Simulation summary

formula & system & method & remark & S$_{HR}$ in charge state -2, from the geometry of charge state -1 \\
\hline
α-quartz SiO$_{2}$ & Li–N complex ($\mathrm{Li_{i}}$–$\mathrm{N_{O}}$), net magnetization 1 μB (q = -1), 0 μB (q = -2), metastable geometry for q = -1 & r2SCAN meta-GGA & one charge is never the lowest (negative U); the pair isn't bound at some charges; one vibration describes it poorly; from an extrapolated curve; such values missed their lab check & 100 \\